Task: estimate the RPBE result for diffusion of H along the coincidence interface between Rh(111) and Ti-terminated TiN(111) (coincidence-site match of 16:13 surface cells, θ = 13.9°, TiN strain -0.4%, -0.4%) (remark: the same calculation in r2SCAN missed its lab check; an idealized interface).
Answer: ΔE$_{sub}$ of H relative to the most stable H state there 1.20 eV and ΔE(H_i) relative to the most stable H state there 0.00 eV

Q: What does RPBE give for bulk diffusion of H in Rh (remark: the same calculation in r2SCAN missed its lab check)?
A: The ΔE$_{sub}$ of H relative to the most stable H state there is 1.29 eV and the ΔE(H_i) relative to the most stable H state there is 0.00 eV.